Simulation summary

HSE06 on r2SCAN geometries run on amorphous In-Ga-Zn-O (In:Ga:Zn = 2:2:1), O atom (bonded to 2 In and 1 Ga; 2.99 Å from the defect) at interstitial H (charge +1; as a hydroxyl; nearest metals Zn at 2.5 Å, Zn at 2.7 Å, Ga at 2.8 Å, In at 2.8 Å and In at 2.9 Å) (remark: such values missed their lab check; a learned potential made the glass) finished: NQCC C_Q for ¹⁷O = 4.81 MHz
DD-r2SCAN run on baddeleyite-type hafnium dioxide, Ni atom occupying a Hf lattice site, in its lowest form at each charge (remark: the supercell may bias an open shell's anisotropy; not checked against measurements) finished: algebraically smallest eigenvalue of P_ij, the elastic dipole tensor, in the -2 charge state with E_F at the valence-band edge (positive if the crystal expands) = -4.2 eV, second-largest principal value of the elastic dipole tensor P_ij at q = -2 with the Fermi level at the valence band edge (positive sign for expansion) = 1.7 eV, highest elastic dipole principal value for the defect with charge -2, Fermi level at the top of the valence band (expansion positive) = 8.8 eV